DFT results

With HSE06-D3(BJ)//r2SCAN+rVV10, we obtain for the reaction O-VCl3* + NH3 → O-VCl2(NH2)* + HCl (co-reactant's ligand exchange; following O-H* + VCl4 → O-VCl3* + HCl; the grafted V is bonded to one O and one OH of the surface) on α-cristobalite SiO2(101) with 4.9 single silanols per nm² (1.63 nm² cell) (remark: not checked against measurements) an E_ads before reaction (negative = bound) of -1.37 eV, an energy of reaction between isolated reactants and isolated products of 0.49 eV, a ΔE_rxn from the separated reactants to the separated products, at the most favourable site found of 0.28 eV, a product-complex energy relative to the separated reactants (products adsorbed, not yet desorbed) of 0.23 eV and an energy of desorption of the gaseous product of 0.26 eV.